Relaxed structures from a DFT study of interstitial Mo in Ge4SeS3 (P-1)

They can include metastable forms and reference structures, such as a clean host or a free molecule. Learned potentials proposed many of the starting structures, and made any amorphous part.

A periodic cell (Ge72MoS54Se18, charge -2), relaxed in r2SCAN+rVV10:
145
Lattice="6.8548 8.5378 -10.6638 6.9353 8.5062 10.6651 10.3842 -8.4173 -10.6642" pbc="T T T"
Se 17.804 0.908 -17.57
Ge 14.601 1.211 -17.338
Ge 18.932 4.757 -14.676
Ge 14.217 -0.838 -14.556
Ge 16.606 1.871 -14.586
Ge 13.118 4.741 -14.596
Se 14.339 -3.366 -14.352
S 21.284 5.098 -14.377
S 16.597 -0.554 -14.328
S 15.497 5.057 -14.291
Se 13.172 2.236 -14.22
S 18.477 5.1 -12.273
S 16.667 2.187 -12.234
S 10.093 2.487 -12.215
S 12.581 5.128 -12.25
S 11.454 -3.414 -12.135
S 13.776 -0.508 -12.147
Ge 10.152 4.929 -11.98
Ge 16.153 4.516 -11.939
Ge 12.549 7.524 -11.887
Ge 18.356 7.469 -11.907
Ge 13.803 1.937 -11.723
Ge 11.515 -1.08 -11.641
Ge 8.925 -1.694 -10.46
Ge 11.58 1.591 -10.473
Ge 14.988 -1.571 -9.49
Ge 10.507 -7.323 -9.38
Ge 12.745 -4.423 -9.424
Mo 10.772 -0.461 -9.391
Ge 19.721 4.007 -9.381
Ge 13.887 4.068 -9.38
Ge 17.396 1.168 -9.328
Ge 8.285 3.748 -9.308
Ge 10.425 6.832 -9.349
Ge 16.276 6.801 -9.315
Ge 22.065 6.816 -9.325
S 11.513 3.687 -9.166
S 10.378 -4.881 -9.121
S 14.975 0.83 -9.113
S 8.101 6.436 -9.056
S 16.17 9.221 -9.058
S 10.361 9.268 -9.077
S 8.839 1.098 -9.001
S 17.323 3.593 -9.041
S 19.655 6.435 -9.042
S 13.887 6.471 -9.047
S 21.921 9.251 -9.038
S 12.651 -2.026 -8.881
Se 9.8 -1.897 -7.179
S 11.989 0.663 -7.217
S 7.563 -4.919 -6.977
Se 15.541 -2.019 -6.995
S 5.262 6.314 -6.984
S 11.018 6.382 -6.99
S 6.246 0.699 -6.873
Se 14.345 3.622 -6.894
S 16.792 6.388 -6.95
Se 13.225 9.279 -6.923
Se 19.015 9.272 -6.853
Ge 9.93 -4.416 -6.772
Ge 14.325 1.058 -6.781
Se 8.576 3.718 -6.796
Ge 11.119 3.952 -6.756
Ge 6.558 -1.697 -6.731
Ge 8.677 1.119 -6.685
Ge 5.409 3.9 -6.727
Ge 16.876 3.973 -6.674
Ge 7.655 6.736 -6.744
Ge 13.367 6.75 -6.68
Ge 19.18 6.727 -6.683
Ge 15.727 9.645 -6.702
Ge 9.935 9.685 -6.723
Ge 12.155 -1.558 -6.387
Ge 14.278 -1.06 -4.006
Ge 9.572 7.554 -3.966
Ge 11.885 10.313 -3.979
Ge 14.244 13.222 -4.011
Ge 8.468 -1.078 -3.949
Ge 16.611 1.822 -3.929
Ge 5.047 1.899 -3.933
Ge 10.885 1.912 -3.942
Ge 7.258 4.635 -3.916
Ge 13.094 4.623 -3.909
Ge 18.765 4.733 -3.881
Se 8.776 10.639 -3.869
Ge 15.416 7.588 -3.817
Ge 17.635 10.344 -3.846
Se 14.441 10.656 -3.797
Se 5.178 -0.619 -3.706
Se 10.972 -0.63 -3.733
S 18.975 2.335 -3.659
Se 9.755 5.03 -3.69
S 11.949 7.887 -3.685
S 16.627 13.667 -3.689
S 7.425 2.231 -3.628
S 13.263 2.225 -3.601
Se 15.556 5.085 -3.524
S 17.744 7.99 -3.252
S 13.831 13.444 -1.669
S 13.847 -0.701 -1.599
S 8.071 -0.627 -1.581
S 2.211 -0.55 -1.595
S 16.306 1.692 -1.579
S 4.548 2.222 -1.568
S 10.348 2.191 -1.576
S 6.847 5.044 -1.555
S 12.6 5.065 -1.562
S 9.058 7.915 -1.593
S 11.584 10.664 -1.636
S 14.658 8.065 -1.533
Ge 2.144 1.844 -1.299
Ge 7.967 1.786 -1.288
Ge 6.702 7.476 -1.299
Ge 12.293 7.485 -1.307
Ge 8.953 10.346 -1.321
Ge 14.525 10.627 -1.277
Ge 11.491 13.044 -1.331
Ge 13.924 1.689 -1.25
Ge 4.481 4.622 -1.209
Ge 10.249 4.598 -1.211
Ge 16.015 4.551 -1.013
Ge 5.868 1.138 1.251
Ge 11.695 1.123 1.316
Ge 8.201 3.938 1.311
Ge 13.944 3.992 1.332
Ge 10.444 6.813 1.274
Ge 12.901 9.508 1.413
S 13.796 6.39 1.528
S 5.819 3.546 1.587
S 11.569 3.53 1.622
S 8.071 6.345 1.59
S 10.364 9.193 1.618
S 12.787 11.944 1.598
S 2.937 3.531 3.61
S 8.724 3.503 3.676
S 7.471 9.181 3.68
Se 10.962 6.38 3.756
Se 9.807 12.04 3.76
Ge 5.294 3.887 3.945
Ge 9.888 9.494 3.944
Ge 11.094 3.87 3.986
Ge 7.643 6.774 3.953
Ge 9.6 7.532 6.701
Se 6.427 7.669 6.794
Ge 6.746 7.568 9.341

A periodic cell (Ge72MoS54Se18, charge -1, atomic moments summing to 0.7 μB), relaxed in r2SCAN+rVV10:
145
Lattice="6.8548 8.5378 -10.6638 6.9353 8.5062 10.6651 10.3842 -8.4173 -10.6642" pbc="T T T"
Se 17.8 0.91 -17.575
Ge 14.596 1.22 -17.351
Ge 14.241 -0.87 -14.596
Ge 16.517 1.884 -14.606
Ge 13.059 4.774 -14.613
Ge 18.862 4.753 -14.648
Se 14.356 -3.391 -14.361
S 21.225 5.079 -14.366
S 16.603 -0.527 -14.317
Se 13.19 2.243 -14.253
S 15.436 5.122 -14.336
S 12.548 5.138 -12.264
S 18.389 5.088 -12.261
S 13.815 -0.556 -12.175
S 16.287 2.288 -12.248
S 10.102 2.477 -12.198
S 11.483 -3.429 -12.147
Ge 16.022 4.671 -11.977
Ge 10.122 4.94 -11.983
Ge 12.532 7.544 -11.911
Ge 18.326 7.474 -11.911
Ge 13.78 1.85 -11.788
Ge 11.552 -1.098 -11.658
Ge 8.952 -1.714 -10.435
Ge 11.5 1.623 -10.381
Ge 15.031 -1.606 -9.462
Ge 10.497 -7.323 -9.394
Ge 12.774 -4.449 -9.416
Mo 10.836 -0.494 -9.376
Ge 17.393 1.177 -9.352
Ge 19.69 4.013 -9.391
Ge 13.915 4.058 -9.416
Ge 10.436 6.839 -9.351
Ge 8.202 3.923 -9.323
Ge 16.285 6.812 -9.312
Ge 22.051 6.826 -9.323
S 11.527 3.696 -9.191
S 10.393 -4.884 -9.134
S 14.975 0.796 -9.123
S 8.877 1.075 -9.052
S 17.298 3.6 -9.057
S 19.643 6.438 -9.05
S 13.893 6.451 -9.064
S 16.157 9.231 -9.054
S 10.359 9.253 -9.06
S 8.083 6.454 -9.039
S 21.91 9.261 -9.049
S 12.701 -2.06 -8.864
Se 9.816 -1.896 -7.205
S 12 0.644 -7.211
S 7.559 -4.908 -6.993
Se 15.563 -2.037 -6.98
S 5.232 6.34 -6.97
S 11.025 6.365 -6.998
S 6.258 0.725 -6.901
Se 14.341 3.608 -6.933
S 16.781 6.384 -6.95
Se 13.229 9.263 -6.918
Se 19.012 9.279 -6.856
Ge 9.928 -4.416 -6.793
Ge 14.34 1.044 -6.795
Se 8.566 3.724 -6.828
Ge 6.573 -1.666 -6.75
Ge 8.694 1.13 -6.748
Ge 5.375 3.922 -6.714
Ge 11.102 3.942 -6.749
Ge 16.869 3.962 -6.689
Ge 13.381 6.727 -6.693
Ge 19.167 6.731 -6.69
Ge 7.618 6.751 -6.704
Ge 9.93 9.675 -6.703
Ge 15.729 9.653 -6.696
Ge 12.16 -1.573 -6.368
Ge 14.252 -1.074 -4.004
Ge 8.431 -1.008 -3.98
Ge 10.886 1.911 -3.952
Ge 9.62 7.52 -3.986
Ge 11.877 10.268 -3.993
Ge 14.189 13.214 -3.98
Ge 16.604 1.809 -3.942
Ge 5.041 1.901 -3.942
Ge 7.271 4.639 -3.936
Ge 13.103 4.617 -3.91
Ge 18.774 4.715 -3.9
Ge 17.658 10.309 -3.851
Ge 15.443 7.559 -3.821
Se 8.655 10.642 -3.782
Se 5.16 -0.625 -3.725
Se 10.95 -0.631 -3.743
S 18.973 2.318 -3.666
Se 9.775 5.004 -3.709
S 11.994 7.862 -3.678
Se 14.395 10.645 -3.74
S 16.578 13.656 -3.681
S 7.419 2.242 -3.642
S 13.265 2.219 -3.613
Se 15.571 5.064 -3.53
S 17.778 7.97 -3.263
S 13.824 -0.716 -1.602
S 2.195 -0.561 -1.598
S 8.053 -0.601 -1.602
S 16.288 1.692 -1.592
S 4.55 2.211 -1.573
S 10.343 2.181 -1.586
S 6.867 5.054 -1.568
S 12.614 5.051 -1.561
S 9.129 7.856 -1.607
S 11.476 10.654 -1.623
S 13.761 13.44 -1.646
S 14.711 8.04 -1.522
Ge 13.905 1.681 -1.261
Ge 2.142 1.835 -1.306
Ge 7.956 1.807 -1.296
Ge 6.751 7.472 -1.287
Ge 12.328 7.461 -1.292
Ge 9.077 10.27 -1.272
Ge 11.423 13.075 -1.325
Ge 4.498 4.613 -1.212
Ge 10.257 4.586 -1.221
Ge 14.587 10.564 -1.206
Ge 16.051 4.538 -1.011
Ge 5.874 1.128 1.256
Ge 11.682 1.126 1.309
Ge 8.21 3.938 1.311
Ge 13.945 3.992 1.317
Ge 10.457 6.808 1.263
Ge 12.889 9.556 1.393
S 13.825 6.403 1.509
S 5.824 3.536 1.586
S 11.57 3.537 1.613
S 8.084 6.35 1.583
S 10.367 9.195 1.601
S 12.738 12.002 1.602
S 2.943 3.514 3.621
S 8.722 3.511 3.677
Se 10.979 6.392 3.746
S 7.474 9.175 3.663
Se 9.78 12.05 3.754
Ge 5.306 3.866 3.943
Ge 7.665 6.772 3.949
Ge 9.88 9.503 3.933
Ge 11.095 3.881 3.976
Ge 9.568 7.526 6.699
Se 6.405 7.652 6.794
Ge 6.718 7.58 9.341

A periodic cell (Ge72MoS54Se18, charge +1, atomic moments summing to 0.9 μB), relaxed in r2SCAN+rVV10:
145
Lattice="6.8548 8.5378 -10.6638 6.9353 8.5062 10.6651 10.3842 -8.4173 -10.6642" pbc="T T T"
Se 17.787 0.914 -17.7
Ge 14.569 1.192 -17.402
Ge 14.274 -0.845 -14.649
Ge 16.501 1.877 -14.601
Ge 13.006 4.837 -14.597
Ge 18.825 4.802 -14.612
Se 13.238 2.305 -14.421
Se 19.004 2.275 -14.404
S 16.616 -0.517 -14.279
S 21.2 5.138 -14.33
S 15.379 5.151 -14.272
S 12.084 -3.925 -12.256
S 13.604 -0.477 -12.265
Ge 11.224 -0.739 -12.154
S 10.536 1.663 -12.176
S 16.078 2.294 -12.246
S 18.329 5.124 -12.243
S 12.42 5.202 -12.237
Ge 9.999 5.09 -12.038
Ge 13.688 1.937 -11.932
Ge 15.95 4.713 -11.931
Ge 18.279 7.529 -11.862
Mo 10.622 -2.727 -10.684
Ge 10.412 -7.238 -9.565
Ge 14.986 -1.596 -9.567
Ge 19.667 4.054 -9.46
Ge 17.362 1.184 -9.419
Ge 8.132 3.984 -9.402
Ge 13.863 4.016 -9.43
Ge 16.209 6.852 -9.389
Ge 21.995 6.9 -9.417
Ge 12.912 -4.58 -9.257
Ge 11.581 1.122 -9.291
Ge 10.46 6.803 -9.332
S 10.474 -4.718 -9.14
S 12.538 -2.165 -9.143
Ge 9.148 -1.551 -9.131
S 14.962 0.803 -9.116
S 11.486 3.54 -9.076
S 17.283 3.61 -9.14
S 8.07 6.414 -9.076
S 13.822 6.437 -9.073
S 19.61 6.474 -9.131
S 10.351 9.207 -9.074
S 16.102 9.274 -9.071
S 21.85 9.331 -9.122
S 9.153 0.797 -8.94
S 5.182 6.405 -7.053
S 7.579 -4.921 -6.972
Se 15.464 -2.019 -7.028
S 12.133 0.703 -6.96
S 6.276 0.799 -6.954
Se 20.145 3.665 -6.951
S 10.987 6.365 -7.001
S 16.773 6.4 -7.045
Se 14.381 3.611 -6.948
Se 8.584 3.665 -6.886
Se 13.203 9.276 -6.913
Se 18.99 9.311 -6.944
Ge 16.904 3.987 -6.782
Ge 19.151 6.77 -6.761
Ge 9.93 -4.526 -6.693
Se 9.726 -2.001 -6.744
Ge 12.24 -1.685 -6.686
Ge 14.524 1.075 -6.728
Ge 5.337 3.991 -6.745
Ge 11.118 3.958 -6.719
Ge 13.36 6.744 -6.709
Ge 7.533 6.805 -6.724
Ge 9.919 9.587 -6.708
Ge 15.712 9.661 -6.711
Ge 6.402 -1.593 -6.577
Ge 8.637 1.159 -6.563
Ge 18.968 4.592 -4.077
Ge 15.459 7.539 -4.132
Ge 16.513 1.908 -4.007
Ge 4.928 1.955 -3.957
Ge 7.407 4.644 -3.997
Ge 13.144 4.629 -3.969
Ge 9.724 7.545 -3.985
Ge 17.701 10.271 -3.954
Ge 14.234 13.167 -4.016
Ge 8.411 -0.985 -3.898
Ge 14.223 -0.996 -3.934
Ge 10.701 1.954 -3.926
Se 15.729 5.015 -3.902
Ge 11.953 10.26 -3.92
Se 5.154 -0.584 -3.756
S 18.927 2.164 -3.827
Se 4.184 5.043 -3.832
Se 9.993 5.026 -3.767
S 17.853 7.827 -3.834
S 16.635 13.449 -3.772
Se 10.912 -0.57 -3.668
Se 16.724 -0.586 -3.68
S 7.328 2.242 -3.691
S 13.096 2.235 -3.682
Se 14.458 10.672 -3.714
S 12.078 7.864 -3.648
S 14.964 7.871 -1.708
S 2.414 -1.028 -1.587
S 13.799 -0.584 -1.579
S 4.391 2.262 -1.592
S 10.113 2.324 -1.559
S 15.934 2.383 -1.611
S 7.233 4.98 -1.599
S 9.209 7.907 -1.603
S 11.492 10.706 -1.573
S 13.717 13.485 -1.624
S 7.996 -0.589 -1.549
S 13.244 4.971 -1.539
Ge 1.976 2.027 -1.426
Ge 15.723 4.766 -1.446
Ge 7.783 1.813 -1.311
Ge 13.587 1.83 -1.323
Ge 4.173 4.661 -1.311
Ge 6.885 7.367 -1.268
Ge 12.686 7.352 -1.299
Ge 9.113 10.301 -1.257
Ge 11.344 13.125 -1.317
Ge 5.616 -0.952 -1.25
Ge 9.745 4.707 -1.249
Ge 15.045 10.198 -1.231
Ge 13.812 15.858 -1.204
Ge 11.625 1.201 1.239
Ge 5.874 1.121 1.258
Ge 8.19 3.952 1.334
Ge 10.459 6.814 1.256
Ge 12.773 9.653 1.317
Ge 13.985 4.039 1.366
S 5.825 3.54 1.597
S 11.609 3.625 1.596
S 8.065 6.369 1.583
S 10.384 9.24 1.572
S 12.675 12.08 1.566
S 13.783 6.483 1.705
S 7.491 9.2 3.609
S 2.979 3.469 3.725
S 8.737 3.531 3.654
Se 10.874 6.436 3.771
Ge 7.577 6.813 3.935
Ge 9.879 9.543 3.932
Ge 5.356 3.888 3.964
Ge 11.114 3.901 3.958
Ge 9.62 7.346 6.65

A periodic cell (Ge72MoS54Se18, charge +3, atomic moments summing to 2.5 μB), relaxed in r2SCAN+rVV10:
145
Lattice="6.8548 8.5378 -10.6638 6.9353 8.5062 10.6651 10.3842 -8.4173 -10.6642" pbc="T T T"
Se 17.795 0.843 -17.575
Ge 14.588 1.315 -17.446
Ge 14.223 -0.902 -14.614
Ge 16.481 1.835 -14.552
Ge 12.955 4.762 -14.643
Ge 18.853 4.774 -14.567
Se 14.395 -3.423 -14.363
Se 13.19 2.239 -14.401
S 15.372 5.142 -14.374
S 16.589 -0.554 -14.271
Se 18.978 2.253 -14.342
S 21.206 5.169 -14.269
S 10.3 2.281 -12.251
S 12.589 5.078 -12.273
S 11.522 -3.423 -12.223
S 13.691 -0.554 -12.206
S 16.051 2.273 -12.205
S 18.329 5.117 -12.218
Ge 11.378 -1.028 -11.993
Ge 10.201 4.706 -11.971
Ge 13.65 1.895 -11.898
Ge 15.971 4.672 -11.918
Ge 12.499 7.489 -11.93
Ge 18.186 7.544 -11.915
Ge 9.192 -1.202 -10.189
Ge 10.485 -7.396 -9.412
Ge 12.863 -4.505 -9.367
Ge 15.049 -1.633 -9.395
Ge 8.097 4.029 -9.402
Ge 19.663 4.05 -9.372
Ge 18.448 9.54 -9.406
Ge 11.712 1.186 -9.345
Ge 17.387 1.172 -9.313
Ge 13.917 4.019 -9.331
Ge 10.437 6.807 -9.329
Ge 16.202 6.769 -9.293
Ge 21.975 6.882 -9.32
S 9.286 0.87 -9.159
Mo 8.591 -3.584 -9.076
S 12.658 -2.094 -9.114
S 11.551 3.583 -9.057
S 10.325 9.229 -9.06
S 16.092 9.181 -9.068
S 21.883 9.333 -9.099
S 10.535 -5.027 -9.038
S 14.989 0.786 -9.047
S 17.285 3.598 -9.046
S 8.047 6.416 -9.018
S 13.819 6.421 -9.018
S 19.586 6.471 -9.04
S 7.636 -4.783 -7.113
Se 9.669 -2.155 -7.103
S 12.113 0.699 -7.003
S 6.332 0.79 -6.982
S 5.16 6.422 -6.959
S 10.952 6.389 -6.965
Se 15.49 -2.026 -6.901
Se 8.621 3.561 -6.925
Se 20.138 3.662 -6.883
S 16.744 6.398 -6.941
Se 13.196 9.276 -6.887
Se 18.986 9.335 -6.934
Ge 12.197 -1.744 -6.784
Ge 6.461 -1.627 -6.781
Se 14.383 3.603 -6.847
Ge 8.711 1.028 -6.713
Ge 14.494 1.05 -6.688
Ge 5.324 4.012 -6.678
Ge 11.114 3.982 -6.698
Ge 16.902 3.989 -6.681
Ge 13.315 6.755 -6.668
Ge 19.129 6.794 -6.676
Ge 9.921 9.643 -6.694
Ge 15.723 9.635 -6.707
Ge 7.541 6.752 -6.64
Ge 9.625 -4.331 -5.83
Ge 14.215 -0.982 -3.958
Ge 8.396 -0.943 -3.981
Ge 5.035 1.867 -3.97
Ge 10.762 1.896 -3.962
Ge 16.634 1.881 -4.024
Ge 7.284 4.62 -3.953
Ge 13.093 4.642 -3.963
Ge 18.849 4.649 -3.995
Ge 14.228 13.208 -3.963
Ge 9.665 7.547 -3.902
Ge 15.424 7.543 -3.95
Ge 11.867 10.273 -3.899
Ge 17.616 10.372 -3.945
Se 5.167 -0.664 -3.754
Se 10.922 -0.63 -3.758
Se 16.719 -0.627 -3.702
S 7.412 2.209 -3.665
Se 9.8 5.014 -3.701
Se 14.375 10.673 -3.699
S 16.602 13.582 -3.67
S 13.175 2.262 -3.608
S 18.973 2.263 -3.635
Se 15.562 5.044 -3.602
S 17.758 7.939 -3.616
S 12.034 7.879 -3.504
S 2.288 -0.672 -1.576
S 8.024 -0.646 -1.61
S 4.572 2.163 -1.585
S 10.278 2.182 -1.608
S 16.117 2.187 -1.578
S 6.882 5.016 -1.571
S 13.759 13.522 -1.578
S 13.755 -0.513 -1.53
S 12.548 5.067 -1.492
S 9.123 7.863 -1.545
S 14.877 7.976 -1.498
S 11.453 10.73 -1.537
Ge 13.782 1.816 -1.375
Ge 2.202 1.741 -1.258
Ge 7.889 1.768 -1.302
Ge 16.177 4.542 -1.172
Ge 4.514 4.571 -1.204
Ge 10.082 4.57 -1.209
Ge 6.747 7.431 -1.237
Ge 9.073 10.285 -1.188
Ge 14.859 10.493 -1.207
Ge 11.374 13.143 -1.236
Ge 13.714 15.934 -1.199
Ge 12.454 7.55 -1.085
Ge 13.45 3.839 0.369
Ge 5.85 1.117 1.284
Ge 8.147 3.943 1.307
Ge 10.391 6.832 1.271
Ge 12.747 9.701 1.341
S 11.453 3.445 1.425
S 13.713 6.576 1.517
S 5.788 3.534 1.636
S 8.023 6.366 1.606
S 10.364 9.248 1.624
S 12.655 12.121 1.613
S 2.929 3.506 3.676
S 8.787 3.494 3.653
Se 10.887 6.415 3.731
S 7.512 9.177 3.712
Ge 11.155 3.901 3.909
Ge 5.282 3.865 4.009
Ge 7.628 6.766 3.98
Ge 9.889 9.543 4.003
Ge 9.592 7.448 6.706

A periodic cell (Ge72MoS54Se18, charge -4), relaxed in r2SCAN+rVV10:
145
Lattice="6.8548 8.5378 -10.6638 6.9353 8.5062 10.6651 10.3842 -8.4173 -10.6642" pbc="T T T"
Se 17.826 0.887 -17.686
Ge 14.576 1.162 -17.394
Ge 14.241 -0.877 -14.786
Ge 18.936 4.716 -14.68
Ge 16.641 1.849 -14.616
Ge 13.218 4.665 -14.584
Se 14.351 -3.427 -14.544
S 16.611 -0.598 -14.494
Se 13.366 2.166 -14.269
S 21.298 5.146 -14.348
S 15.554 5.016 -14.218
S 13.726 -0.696 -12.352
S 11.446 -3.417 -12.273
S 10.284 2.311 -12.278
S 16.609 2.009 -12.159
S 12.631 5.071 -12.241
S 18.471 5.08 -12.247
Ge 10.239 4.696 -11.971
Ge 11.35 -0.992 -11.925
Ge 12.555 7.461 -11.884
Ge 18.329 7.464 -11.873
Ge 16.163 4.443 -11.811
Ge 13.473 1.582 -11.7
Mo 15.472 0.227 -10.776
Ge 17.508 1.079 -9.578
Ge 10.452 -7.168 -9.496
Ge 13.452 -3.993 -9.482
Ge 14.889 -1.869 -9.447
Ge 9.29 -1.602 -9.367
Ge 13.982 3.856 -9.355
Ge 8.194 3.973 -9.416
Ge 19.62 4.04 -9.442
Ge 16.148 6.848 -9.361
Ge 10.519 6.853 -9.35
Ge 22.012 6.878 -9.425
Ge 11.87 1.144 -9.315
S 10.296 -4.864 -9.146
S 12.418 -1.778 -9.078
S 9.119 0.748 -9.063
S 11.56 3.605 -9.109
S 17.264 3.589 -9.093
S 8.116 6.406 -9.115
S 19.623 6.457 -9.096
S 10.411 9.276 -9.109
S 16.13 9.282 -9.055
S 21.863 9.274 -9.118
S 14.328 1.363 -8.994
S 13.817 6.561 -9.021
S 5.239 6.351 -7.073
S 7.53 -4.971 -6.951
Se 15.555 -1.943 -6.99
S 6.328 0.698 -6.963
S 10.985 6.429 -6.992
S 16.763 6.425 -7.004
Se 9.7 -2.06 -6.87
Se 8.642 3.593 -6.926
Se 18.99 9.285 -6.898
Se 13.191 9.357 -6.857
Ge 9.945 -4.62 -6.827
S 11.971 0.848 -6.788
Ge 8.754 1.023 -6.753
Se 14.331 3.789 -6.791
Ge 5.371 3.947 -6.76
Ge 11.162 3.995 -6.775
Ge 7.615 6.769 -6.774
Ge 6.506 -1.708 -6.687
Ge 12.188 -1.578 -6.69
Ge 16.863 4.03 -6.728
Ge 13.365 6.808 -6.697
Ge 19.132 6.759 -6.728
Ge 15.712 9.673 -6.675
Ge 9.943 9.792 -6.735
Ge 14.367 1.208 -6.62
Ge 14.237 -1.004 -3.971
Ge 5.072 1.835 -4.015
Ge 10.806 1.884 -3.971
Ge 16.555 1.967 -3.98
Ge 7.312 4.573 -4.043
Ge 18.753 4.715 -3.986
Ge 14.313 13.271 -3.994
Ge 8.504 -1.143 -3.926
Ge 13.031 4.69 -3.946
Ge 15.381 7.632 -3.944
Ge 9.549 7.665 -3.902
Ge 11.87 10.428 -3.869
Ge 17.744 10.394 -3.926
Se 8.756 10.652 -3.893
Se 16.738 -0.557 -3.77
Se 14.476 10.745 -3.825
Se 5.211 -0.668 -3.728
Se 10.979 -0.644 -3.694
S 7.447 2.18 -3.688
S 18.922 2.325 -3.689
Se 9.771 5.079 -3.74
Se 15.528 5.102 -3.677
S 16.674 13.655 -3.675
S 13.177 2.276 -3.639
S 11.915 7.984 -3.637
S 17.752 7.986 -3.631
S 4.556 2.197 -1.659
S 6.849 4.965 -1.672
S 2.281 -0.581 -1.605
S 8.071 -0.637 -1.566
S 13.839 -0.579 -1.589
S 10.317 2.225 -1.586
S 16.076 2.248 -1.603
S 12.611 5.112 -1.582
S 14.835 7.982 -1.596
S 11.738 10.744 -1.564
S 13.837 13.607 -1.619
Ge 6.641 7.32 -1.487
S 8.95 7.848 -1.521
Ge 4.453 4.59 -1.416
Ge 2.155 1.832 -1.299
Ge 7.94 1.784 -1.308
Ge 13.7 1.832 -1.283
Ge 10.244 4.646 -1.255
Ge 12.471 7.552 -1.303
Ge 14.786 10.432 -1.324
Ge 11.464 13.061 -1.305
Ge 13.707 15.998 -1.27
Ge 16.038 4.659 -1.174
Ge 8.794 10.186 -0.814
Ge 5.958 1.092 1.313
Ge 11.649 1.151 1.276
Ge 8.294 3.897 1.327
Ge 10.509 6.751 1.255
Ge 12.915 9.572 1.324
Ge 14.029 3.959 1.354
S 10.509 9.172 1.545
S 5.953 3.501 1.646
S 11.606 3.553 1.605
S 8.127 6.315 1.556
S 13.826 6.368 1.619
S 12.75 12.021 1.562
S 7.582 9.174 3.442
S 3.072 3.66 3.567
S 8.782 3.531 3.691
Se 9.792 12.041 3.689
Se 10.934 6.397 3.751
Ge 7.665 6.822 3.885
Ge 9.939 9.509 3.875
Ge 11.15 3.872 3.975
Ge 5.392 3.951 4.037
Ge 9.642 7.5 6.694

A periodic cell (Ge72MoS54Se18, charge -3, atomic moments summing to 0.7 μB), relaxed in r2SCAN+rVV10:
145
Lattice="6.8548 8.5378 -10.6638 6.9353 8.5062 10.6651 10.3842 -8.4173 -10.6642" pbc="T T T"
Se 17.88 0.914 -17.737
Ge 14.545 1.123 -17.452
Ge 14.349 -1.021 -14.689
Ge 16.495 1.824 -14.631
Ge 13.075 4.737 -14.61
Ge 18.834 4.809 -14.622
Se 13.239 2.205 -14.384
Se 19.006 2.276 -14.444
S 21.214 5.161 -14.36
S 16.688 -0.571 -14.334
S 15.447 5.117 -14.279
S 12.352 -3.935 -12.258
S 13.763 -0.637 -12.268
S 16.1 2.247 -12.258
S 10.296 2.268 -12.255
S 12.563 5.072 -12.262
S 18.368 5.099 -12.249
Ge 10.161 4.696 -12.023
Ge 11.353 -0.881 -11.868
Ge 13.723 1.752 -11.913
Ge 15.981 4.663 -11.933
Ge 12.482 7.496 -11.944
Ge 18.318 7.524 -11.866
Mo 10.907 -3.038 -10.458
Ge 10.98 -6.846 -9.576
Ge 12.718 -4.909 -9.639
Ge 14.931 -1.621 -9.554
Ge 8.138 3.993 -9.457
Ge 19.713 4.05 -9.484
Ge 11.742 0.967 -9.405
Ge 17.425 1.159 -9.432
Ge 13.905 3.993 -9.421
Ge 10.536 6.73 -9.357
Ge 21.985 7.021 -9.435
Ge 16.251 6.822 -9.348
Ge 9.306 -1.65 -9.123
S 12.534 -1.726 -9.13
S 9.323 0.688 -9.056
S 15.045 0.81 -9.101
S 11.57 3.56 -9.103
S 17.337 3.58 -9.123
S 8.127 6.402 -9.118
S 13.868 6.416 -9.061
S 19.602 6.435 -9.102
S 10.445 9.129 -9.061
S 16.146 9.222 -9.064
S 21.749 9.336 -9.11
S 9.895 -4.698 -9.02
S 5.228 6.451 -7.087
Se 15.546 -2.045 -7.043
S 6.418 0.709 -7.018
Se 8.656 3.6 -6.974
S 11.017 6.353 -6.995
S 16.782 6.364 -6.988
S 7.458 -4.97 -6.915
S 12.209 0.768 -6.948
Se 14.437 3.61 -6.927
Se 13.238 9.24 -6.909
Se 18.944 9.256 -6.862
Ge 11.18 3.934 -6.77
Ge 16.95 3.964 -6.755
Ge 7.595 6.807 -6.771
Se 9.772 -2.004 -6.707
Ge 6.54 -1.699 -6.685
Ge 12.318 -1.639 -6.711
Ge 8.774 1.1 -6.673
Ge 14.579 1.092 -6.709
Ge 5.337 4.064 -6.659
Ge 13.384 6.719 -6.693
Ge 19.156 6.731 -6.726
Ge 15.753 9.633 -6.714
Ge 9.96 9.7 -6.725
Ge 9.822 -4.569 -6.607
Ge 16.645 1.885 -4.107
Ge 14.235 -0.98 -3.979
Ge 19.113 4.611 -3.99
Ge 9.722 7.54 -4.004
Ge 11.892 10.343 -3.977
Ge 14.267 13.22 -4.011
Ge 8.439 -1.006 -3.898
Ge 5.029 1.933 -3.901
Ge 10.78 1.926 -3.942
Ge 7.329 4.697 -3.874
Ge 13.022 4.708 -3.912
Se 4.272 4.911 -3.947
Ge 15.483 7.589 -3.925
Ge 17.672 10.327 -3.934
Se 5.199 -0.655 -3.776
Se 9.947 5.016 -3.822
Se 14.396 10.702 -3.764
Se 10.954 -0.607 -3.676
S 7.415 2.258 -3.684
S 13.15 2.301 -3.659
Se 15.633 5.057 -3.68
S 12.076 7.949 -3.688
S 16.65 13.506 -3.739
S 17.824 7.92 -3.539
S 2.323 -0.776 -1.669
S 16.11 2.245 -1.715
S 8.018 -0.588 -1.56
S 13.831 -0.564 -1.609
S 10.288 2.266 -1.587
S 7.165 5.003 -1.575
S 12.684 5.12 -1.584
S 9.237 7.889 -1.632
S 14.947 7.933 -1.59
S 11.489 10.746 -1.606
S 13.767 13.538 -1.638
Ge 2.135 1.814 -1.48
S 4.538 2.055 -1.547
Ge 16.214 4.601 -1.38
Ge 7.902 1.864 -1.331
Ge 13.729 1.861 -1.31
Ge 10.219 4.705 -1.31
Ge 6.864 7.314 -1.302
Ge 12.565 7.521 -1.322
Ge 9.119 10.28 -1.294
Ge 14.872 10.345 -1.275
Ge 11.392 13.168 -1.323
Ge 13.773 15.973 -1.242
Ge 4.191 4.343 -0.659
Ge 10.521 6.781 1.215
Ge 5.958 1.033 1.262
Ge 11.722 1.151 1.297
Ge 8.315 3.873 1.301
Ge 14.278 3.916 1.322
Ge 12.834 9.67 1.28
S 5.943 3.454 1.582
S 11.633 3.525 1.581
S 8.153 6.318 1.552
S 13.957 6.373 1.617
S 10.451 9.209 1.553
S 12.716 12.072 1.559
S 2.942 3.525 3.382
S 7.58 9.15 3.594
S 8.756 3.496 3.661
Se 10.995 6.38 3.696
Se 9.791 12.06 3.66
Ge 11.168 3.824 3.899
Ge 5.282 3.872 3.88
Ge 7.677 6.749 3.901
Ge 9.957 9.523 3.922
Ge 9.632 7.39 6.672
S 8.662 10.561 6.776
Se 6.358 7.8 6.894
